First-principles data

r2SCAN with a full core hole predicts that an O atom (neighbours Zn at 1.99 Å (which has 4 O), In at 2.09 Å (5 O), In at 2.14 Å (5 O), In at 2.21 Å (6 O)) in amorphous In-Zn mixed oxide with a molar In-to-Zn ratio of 2:1 (defect-free, quenched sample 6, 1 eV broadening, energy scale calibrated to ZnO's measured peak) (remark: not checked against measurements; a learned potential made the glass) has an O K-edge XAS peak cross-section (1st of 3 peaks) of 0.78 Mb, an O K-edge XANES peak height (absolute cross section, 2nd of 3 peaks) of 0.93 Mb and an O K-edge XANES intensity at the top of peak 3 of 3 (as a cross section) of 0.90 Mb.
r2SCAN predicts that the oxygen interstitial (O_i) in the vicinity of the bixbyite In<sub>2</sub>O<sub>3</sub>(001)–amorphous Al<sub>2</sub>O<sub>3</sub> interface (5.0 Å into the amorphous Al2O3 from interface 1, bonded to 2 Al + 1 O at charge 0, bonded to 3 Al at charge -2) (remark: one site in one model; its depth differs with its charge; the same calculation in HSE06 missed its lab check) has an effective U for charge state -1 of -0.35 eV.
harmonic transition-state theory on RPBE//rev-vdW-DF2 gives the Al(CH<sub>3</sub>)<sub>2</sub>Cl* → Al(CH<sub>3</sub>)<sub>2</sub>* + Cl* step on an Al<sub>3</sub>Sc(111) slab with Al/Sc termination and 2.5 Me-amd per nm² already adsorbed (2.03 nm² cell, Me-amd: N,N'-dimethylacetamidinate) (remark: may be too fast, as any rise to the separated fragments isn't counted) a log10 of the unblocked reaction probability per gas-surface encounter at 300 °C (no blocking by the layer) of -17.4.
PBEsol on HSE06 geometries predicts that Cr on Ti's site in anatase TiO2 (space group I41/amd) (charge -1, spin 3/2, about D2d symmetry) has a net spin magnetization summed over all Cr sites of 2.61 electrons, a net spin magnetization summed over all O sites of 0.14 electrons and a net spin magnetization summed over all Ti sites of 0.25 electrons.
r2SCAN+rVV10 predicts that SiHMe3 adsorbed on α-cristobalite SiO2(101) with 4.9 F per nm² (coverage 0.61 per nm², intact) has a net Bader charge of the adsorbate of 0.03 e and a ΔE<sub>vac</sub> on adsorption of -0.19 eV.
harmonic transition-state theory on rev-vdW-DF2 gives AlH(CH<sub>3</sub>)<sub>2</sub>(ads) → AlH(CH<sub>3</sub>)(ads) + CH<sub>3</sub>(ads) on Al<sub>3</sub>Ta(110) (Al termination, I precoverage 5.7 nm⁻²) (1.4 nm² cell) (remark: this method missed its lab check on clean surfaces' barriers; the layer rearranges into a higher form than its reference, and a lower one may exist; an adsorbed state may be short-lived; only an estimate, as no saddle converged; further bonds break past the saddle) a log10 of the backward rate constant in site⁻¹ s⁻¹ at 300 °C and unit coverages of 11.5.
r2SCAN gives an In atom (with a share of the trapped electrons; neighbours O at 2.05, 2.23, 2.25 and 2.27 Å; nearest metal Ga at 2.84 Å; 1.78 Å from the defect) at an O vacancy with one H 2.0 Å away (charge -1; as H on metal; the missing O was bonded to 3 In and 1 Ga; the metals nearest to the vacant site are Ga at 1.8 Å, In at 1.8 Å, In at 2.2 Å, In at 2.4 Å and Ga at 3.8 Å) in amorphous mixed oxide of indium, gallium and zinc in the atomic proportions 3:2:1 (remark: not checked against measurements; a learned potential made the glass; it may ionize in a larger cell; metals trap two of the electrons, and in HSE06 such forms are almost never as stable as charge +1; without the cell's charged background, about 0.2 eV higher per unit of positive charge; with the core hole its sign may differ) a ΔE<sub>B</sub>(In 1s, initial state) with respect to the pristine-film In average of 0.12 eV and an initial-state indium 1s core-electron binding energy minus that of the same atom without the defect of 0.10 eV.
r2SCAN gives a Cr-on-Ta substitution in Aurivillius-phase SrBi<sub>2</sub>Ta<sub>2</sub>O<sub>9</sub> (space group Cmc2<sub>1</sub>, #36) an unpaired electron number in the q = +1 state of 0.0, an unpaired electron number in the q = 0 state of 1, an unpaired electron number in the q = -1 state of 2, an unpaired electron number in the q = -2 state of 3, a μ_Cr in the PAW sphere at defect charge state q = 0 of 1.10 μ_B and a μ_Cr in the PAW sphere at defect charge state q = -1 of 1.84 μ_B.